Compound & Space group & Theory & Result \\
\hline
Bi2SrO6 & No. 162 & r²SCAN & pressure coefficient of the band gap dE_g/dP 29.9 meV/GPa; calculated volumetric deformation potential of the energy gap -2.20 eV; calculated hydrostatic deformation potential of the lowest direct gap (dE/d ln V) -2.29 eV; modulus of hydrostatic compression 73.4 GPa \\
FeSr2SbO6 & No. 87 & r2SCAN+U & EFG Vzz (Sr) -3.58 ×10²¹ V/m²; EFG asymmetry parameter η at the Sr site 0.00; Sr NQCC (absolute value) 26.4 MHz; max. NQR freq. (Sr) 4.40 MHz; EFG Vzz (Fe) 0.71 ×10²¹ V/m²; EFG asymmetry parameter η at the Fe site 0.00 \\